DFT results

[RPBE on r2SCAN geometries] cubic zirconium carbide [Fm-3m, No. 225], interstitial rhenium diffusion (remark: not checked against measurements): barrier to long-range 3D migration = 0.44 eV, dissolution energy of Re at the rate-limiting saddle point (reference: bulk rhenium) = 8.91 eV
[PBEsol on r2SCAN geometries] W2C [P-31m], Zn migration by the interstitial mechanism (remark: not checked against measurements): migration energy in the (001) plane = 1.68 eV, barrier to long-range 3D migration = 3.05 eV, dissolution energy of Zn at the rate-limiting saddle point (reference: bulk zinc) = 5.81 eV